{"compound": "(10-10) scandium arsenide surface", "space_group": "P6_3/mmc", "method": "RPBE", "E_ad of N using RPBE [eV]": 0.93}
{"compound": "(010) Ba6ZnSnO2 surface", "space_group": "Pmma", "method": "RPBE", "E_ad of N using RPBE [eV]": -0.89}
{"compound": "La4Bi3Te", "space_group": "I4/mmm", "method": "RPBE", "E_ad of N using RPBE [eV]": 0.07}
{"compound": "(010) HoNi4In surface", "space_group": "Cmmm", "method": "RPBE", "E_ad of N using RPBE [eV]": -0.09}